{"compound": "gaseous Bi(OH)3", "system": "name: trihydroxobismuth", "method": "B2GP-PLYP-D3(BJ)//ωB97X-D3(BJ)", "remark": "not checked against measurements", "ionisation energy (vertical) [eV]": 10.48, "adiabatic ionization potential [eV]": 10.01, "adiabatic EA [eV]": 0.60, "vertical detachment energy of the anion [eV]": 2.15}
{"compound": "Rh deposition on an Rh(111) substrate by thermal ALD with sequential exposures to Rh(CH2CHCH2)3 and then NH3", "system": "doses: 10 Pa for 2 s then 100 Pa for 10 s, with 5 s purges", "method": "a mean-field microkinetic model on optB88-vdW//rev-vdW-DF2 (worse than guessing on published processes)", "remark": "this model missed its lab check; the model has no sink for the precursor's carbon, so any that stays limits growth; no growth of Rh, with solid C favoured; that may be false, as this functional puts deposition too far uphill", "net growth per cycle (GPC) of Rh at 100 °C [atoms/nm²]": 0.00, "net growth per cycle (GPC) of Rh at 200 °C [atoms/nm²]": 0.00, "net growth per cycle (GPC) of Rh at 300 °C [atoms/nm²]": 0.055}
{"compound": "free-standing (110) slab of polar orthorhombic (Pca21) Hf0.5Zr0.5O2 with 8 cation layers", "system": "spontaneous polarization along c, Hf/Zr/Hf/Zr plane sequence, top and bottom surfaces each with 3 HCl added per 37 Å²", "method": "r2SCAN+rVV10", "remark": "not checked against measurements", "relative change in interlayer spacing from the bulk value for cation layers 1 and 2 (layer 1 at the surface, mean of the two faces) [%]": 7.5, "relative change in interlayer spacing from the bulk value for cation layers 2 and 3 (layer 1 at the surface, mean of the two faces) [%]": -3.2, "relative change in interlayer spacing from the bulk value for cation layers 3 and 4 (layer 1 at the surface, mean of the two faces) [%]": 3.9, "relative change in interlayer spacing from the bulk value for cation layers 4 and 5 (layer 1 at the surface, mean of the two faces) [%]": -1.7}
{"compound": "Dy-doped polar orthorhombic ZrO2 (Pca2₁) with Dy on 12.5% of cation sites and charge-compensating vacancies on 3.12% of O sites", "system": "fully relaxed Zr28Dy4O62 supercell, one special quasi-random structure", "method": "DFT-r2SCAN", "remark": "a more distorted form of the stress-free polar phase is lower", "tr(ε^S)/3 (static, relative)": 26.2, "static dielectric constant for E ∥ a (long axis), clamped cell": 21.2, "strain-clamped static dielectric constant εbb": 26.4, "ε33^S (static, polar axis c)": 31.2}
{"compound": "reaction Si(CH3)(OC(CH3)(CHC(CH3)(O)))* → acac* + SiCH3* on Ir(111)", "system": "acac: acetylacetonate", "method": "rev-vdW-DF2", "remark": "this method missed its lab check", "Ea from the adsorbed reactant [eV]": 0.59}
{"compound": "BN", "space_group": "F-43m", "system": "slip by 1/2[110] on (001), between atomic planes 0.90 Å apart", "method": "HSE06 on r2SCAN geometries", "remark": "not checked against measurements", "unstable stacking fault energy γ_usf with relaxation only normal to the slip plane [mJ/m²]": 15376}
{"compound": "H-covered Si(001)-2×1", "system": "band of the antisymmetric B-H stretch of BH2 bonded to two Ge (one mode per cell) at the reacting site after the step BH3(g) + H* → BH2* + H2(g) (at a surface Ge atom next to Ge), 2.4 nm² cell", "method": "DFT-PBEsol", "remark": "the product may have lower forms", "⟨d⟩ of the stretching bonds [angstrom]": 1.211}
{"compound": "a-SiOCN (11 at.% H, Si40O40N18C10H14 supercell)", "system": "reaction Si-C + HF → Si-F + H-C of one molecule with one Si-C bond, for one 1.88 Å bond taken as typical, with C (coordinated to 2 H and 2 Si, at 106°, 106° and 129° to the bond) displaced from the attacked Si (coordinated to 2 O, 1 N and 1 C)", "method": "rev-vdW-DF2 on r2SCAN+rVV10 geometries", "remark": "not checked against measurements; the glass is a bond-switching model", "energy of the unreacted molecule adjacent to the bond vs. the isolated molecule and guest-free glass [eV]": -0.31}
{"compound": "gaseous Ru(dmbd)(CO)2", "system": "name: dicarbonyl(2,3-dimethylbutadiene)ruthenium", "method": "ωB97M-V without VV10//ωB97X-D3(BJ)", "remark": "not checked against measurements", "static electronic polarizability (αxx + αyy + αzz)/3 [Å3]": 20.5}
{"compound": "otherwise clean Ge(001)-2×1", "system": "reaction H* + Cl* → HCl(g) (recombinative desorption) at the two atoms of one dimer (Ge-H and Sn-Cl), 2.56 nm² cell", "method": "transition-state theory on r2SCAN+rVV10", "remark": "this method missed its lab check on barriers; the products lie above the transition state; the reference surface relaxed to a lower form", "common logarithm of the reaction rate constant over the barrier (s⁻¹) at T = 300 °C": -0.5, "common logarithm of the reaction rate constant over the barrier (s⁻¹) at T = 400 °C": 1.5, "common logarithm of the reaction rate constant over the barrier (s⁻¹) at T = 500 °C": 3.0}
{"compound": "CH + Cl⁺ + 2e⁻ channel in the electron ionization of gas-phase CHCl", "method": "r2SCAN-D4//ωB97X-D3(BJ)", "remark": "a ground state's spin is unsure", "thermodynamic threshold energy at 0 K [eV]": 17.35}
{"compound": "an isolated pair of neutral Nb and Pt atoms", "system": "lowest electronic state found, head-on collision, by centre-of-mass energy", "method": "scalar-relativistic MP2", "remark": "not checked against measurements; lacks spin-orbit coupling, which matters here; far from CCSD(T), as second order isn't enough", "minimum internuclear distance at a collision energy of 1 eV [angstrom]": 1.697, "minimum internuclear distance at a collision energy of 3 eV [angstrom]": 1.658, "minimum internuclear distance at a collision energy of 10 eV [angstrom]": 1.557}
{"compound": "the reaction SiBrCl* → SiBr* + Cl* on Si-terminated tetragonal MoSi2(112)", "method": "harmonic transition-state theory on r2SCAN+rVV10//rev-vdW-DF2", "remark": "the same calculation in rev-vdW-DF2 missed its lab check on barriers", "log10(k1/s⁻¹), forward step, T = 200 °C": 8.8, "log10(k1/s⁻¹), forward step, T = 300 °C": 9.4, "log10(k1/s⁻¹), forward step, T = 400 °C": 9.9}
{"compound": "Ta(NtBu)(NEt2)3 adsorbed on amorphous Al2O3 with 7.2 F per nm²", "system": "intact molecule, surface coverage 0.45 nm^-2", "method": "HSE06-D3//r2SCAN+rVV10", "remark": "not checked against measurements; one small patch, and a learned potential made the glass; the surface is metastable, as it has a lower form; a bond of the surface opens", "E_ads (negative for stable adsorption) [eV]": -2.39}
{"compound": "Au/GaSe monolayer with one upper-face Se monovacancy (one Au atom, no substrate)", "system": "binding site reached from above the sheet", "method": "r2SCAN+rVV10", "remark": "this method missed its lab check", "out-of-plane position relative to the sheet center plane [angstrom]": 2.16}
{"compound": "surface reaction CH2NCH2* → CH2NCH* + H* on the Ni-terminated δ-Ni2Si(100) surface (axes b < a < c)", "method": "rev-vdW-DF2", "r(C···H) of the scissile bond in the transition structure [angstrom]": 1.91, "ν_imag of the transition state (magnitude, slab frozen) [cm-1]": 413, "transition-state net Bader charge of the adsorbate [e]": -0.47, "change in forward activation energy on including zero-point energy [eV]": -0.16}
{"compound": "aqueous-phase Ge–Si bond scission by OH⁻ in the Ge(OSiH3)2(SiH3)-SiH3 model cluster for SiGe under native oxide", "system": "1 M etchant, 3 more waters treated explicitly, associative channel", "method": "ωB97M-V/C-PCM//B3LYP-D4", "remark": "this method missed its lab check; no saddle was found, so a constrained structure stands in for it", "G_rel(TS2) at 25 °C (Ge–Si bond rupture, isolated reactants = 0) [kJ/mol]": 63.0}
{"compound": "amorphous oxide of In and Ga in the atomic ratio 1:1", "system": "O atom (neighbours Ga at 1.86 Å (which has 5 O), Ga at 1.88 Å (6 O), In at 2.07 Å (4 O); 3.52 Å from the defect) at an O vacancy (charge 0; the missing O was bonded to 1 In and 3 Ga; nearest metals In at 1.5 Å, Ga at 1.6 Å, Ga at 2.7 Å, Ga at 2.7 Å and Ga at 3.1 Å)", "method": "LAK on r2SCAN geometries", "remark": "such values missed their lab check; a learned potential made the glass; includes a lasting rearrangement of the glass", "C_Q(¹⁷O) [MHz]": 3.94, "asymmetry parameter η of the electric field gradient tensor": 0.38}
{"compound": "SiO2 on the (110) surface of Si0.75Ge0.25 constrained in plane to the silicon lattice", "system": "mean line of the regular Si atoms inside the Si0.75Ge0.25 in a stack", "method": "PBEsol on HSE06 geometries", "remark": "one small model of the interface; the frozen core made Si's shifts 12% too large in test molecules", "1σ site-to-site variation in initial-state ΔBE(Si 2p) [eV]": 0.06}
{"compound": "gas-phase reaction BMe2F → BMe2 + F", "method": "r2SCAN-D4//PBE0-D3(BJ)", "remark": "not checked against measurements", "BDE at 298 K [kJ/mol]": 690.5}
{"compound": "beta-silicon nitride", "system": "iron replacing silicon (FeSi), charge +1, spin 5/2, about Cs symmetry, nucleus: Fe with 4 N at 1.84 to 2.00 Å, part of the defect and with the most spin", "method": "DFT-HSE06", "remark": "a state with opposed spins is lower; not HSE06's ground state", "Voronoi spin population of the atom [electrons]": 3.833, "local s-channel spin population (PAW-sphere projection) [electrons]": 0.021, "p-orbital spin population in the atom's PAW sphere [electrons]": 0.081, "atomic d spin population ρd (PAW sphere) [electrons]": 3.650}
{"compound": "low-density a-InGaZnO4 model with ρ = 4.75 g·cm⁻³", "system": "In atom (with a share of the trapped electrons; neighbours O at 2.14, 2.16, 2.45 and 2.48 Å; nearest metal In at 2.97 Å; 2.95 Å from the defect) at interstitial H (charge -1; as a hydroxyl; nearest metals Zn at 2.5 Å, In at 2.8 Å, Ga at 2.9 Å, In at 2.9 Å and Ga at 3.5 Å)", "method": "DFT-r2SCAN", "remark": "such values missed their lab check, which had only other elements; a learned potential made the glass; it may ionize in a larger cell; metals trap two of the electrons, and in HSE06 such forms are almost never as stable as charge +1; includes a lasting rearrangement of the glass", "¹¹⁵In nuclear quadrupole coupling constant (C_Q) [MHz]": 352, "asymmetry parameter η of the electric field gradient tensor": 0.66}
{"compound": "bare Cu(111) versus methylated amorphous SiO2 (SiOCH model) with 2.8 Si-CH3 per nm² and 1.4 OH per nm²", "system": "initial uptake of bis(ethylcyclopentadienyl)ruthenium after the inhibitor butanethiol (100 Pa; a layer with a one-molecule gap in each cell wherever it stays), precursor partial pressure 10 Pa", "method": "transition-state theory on optB88-vdW//r2SCAN+rVV10 (no better than guessing on published processes)", "remark": "r2SCAN+rVV10 missed its lab check on sticking probabilities; first steps on ideal surfaces, not a film's selectivity; one patch of a glass that a learned potential made; the limits are for a further step that takes 1 s or no time; the slab may have a lower form; this approach missed its lab check on selectivity; uptake on Cu(111) may be too high; uptake on SiOCH may be too high", "lower limit of log10 of the uptake-rate ratio Cu(111)/SiOCH at 150 °C": -7.6, "log10(uptake rate on Cu(111) / uptake rate on SiOCH) at 150 °C, upper limit": -3.9}
{"compound": "amorphous oxide of Ga and Zn in the atomic ratio 1:5", "system": "11 O atoms (those within 4 Å of the defect) at an O vacancy holding one H (charge -1; as H on metal; the missing O was bonded to 4 Zn; nearest metals Zn at 1.8 Å, Zn at 1.8 Å, Zn at 2.2 Å, Zn at 2.7 Å and Zn at 3.3 Å)", "method": "DFT-r2SCAN", "remark": "not checked against measurements; a learned potential made the glass; metals trap two of the electrons, and in HSE06 such forms are almost never as stable as charge +1; without the cell's charged background, about 0.2 eV higher per unit of positive charge", "average initial-state O 1s BE shift vs. the same atoms in the defect-free cell [eV]": 0.10}